- Mg₁₇CuAl₁₁ in Cm: r²SCAN worst-axis ρ_0λ 20.1 ×10⁻¹⁶ Ω m²
- ZrS in P4/nmm: r²SCAN worst-axis ρ_0λ 28.4 ×10⁻¹⁶ Ω m²
- Y₅Al₃ in I4/mcm: r²SCAN worst-axis ρ_0λ 43.1 ×10⁻¹⁶ Ω m²
- YMg2Pt9 in R-3m: r²SCAN worst-axis ρ_0λ 22.1 ×10⁻¹⁶ Ω m²
- Cu₃Au₃Zn₈ in P1̄: r²SCAN worst-axis ρ_0λ 15.6 ×10⁻¹⁶ Ω m²
- Ta₂NiTe₇ in C2/m: r2SCAN+rVV10 worst-axis ρ_0λ 749 ×10⁻¹⁶ Ω m²
- YRhCuSi₂ in I4̄m2: r²SCAN worst-axis ρ_0λ 14.0 ×10⁻¹⁶ Ω m²
- Sc₂MnFeGe₂ in Ibam: r²SCAN worst-axis ρ_0λ 87.7 ×10⁻¹⁶ Ω m²
- La₂PdPtZn₄ in Amm2: r²SCAN worst-axis ρ_0λ 24.8 ×10⁻¹⁶ Ω m²
- Ba2Ca3InAl5 in P-6m2: r²SCAN worst-axis ρ_0λ 31.5 ×10⁻¹⁶ Ω m²
- Sc₅Bi₄ in I4/m: r2SCAN+rVV10 worst-axis ρ_0λ 152 ×10⁻¹⁶ Ω m², spin polarisation of the current 33 %
- K₄FeSe₄ in P4₂/nmc: r2SCAN+rVV10 worst-axis ρ_0λ 239 ×10⁻¹⁶ Ω m², spin polarisation of the current 100 %
- CaScSi₂ in Amm2: r²SCAN worst-axis ρ_0λ 80.6 ×10⁻¹⁶ Ω m²
- WMoBeB in Amm2: r²SCAN worst-axis ρ_0λ 12.5 ×10⁻¹⁶ Ω m²
- NbPdB in Cmcm: r²SCAN worst-axis ρ_0λ 24.4 ×10⁻¹⁶ Ω m²
- Mg₄In₃ in Immm: r²SCAN worst-axis ρ_0λ 11.1 ×10⁻¹⁶ Ω m²
- AuGe₂SiP₄ in Fmm2: r²SCAN worst-axis ρ_0λ 124 ×10⁻¹⁶ Ω m²
- Sc₃Ni₂IrAl₃ in P6̄2m: r²SCAN worst-axis ρ_0λ 26.9 ×10⁻¹⁶ Ω m²
- neptunium disilicide (NpSi₂) in I4₁/amd: r²SCAN worst-axis ρ_0λ 20.0 ×10⁻¹⁶ Ω m²
- Mo₅SiP₂ in Immm: r²SCAN worst-axis ρ_0λ 27.1 ×10⁻¹⁶ Ω m²
- YPdSn₂ in P4/nmm: r²SCAN worst-axis ρ_0λ 21.2 ×10⁻¹⁶ Ω m²
- NbV₂As₃ in Pmc2₁: r²SCAN worst-axis ρ_0λ 145 ×10⁻¹⁶ Ω m²
- CrZr₃S₆ in R3̄: r²SCAN worst-axis ρ_0λ 394 ×10⁻¹⁶ Ω m²
- Zr₂CuZn₃ in Pmm2: r²SCAN worst-axis ρ_0λ 23.3 ×10⁻¹⁶ Ω m², spin polarisation of the current -5 %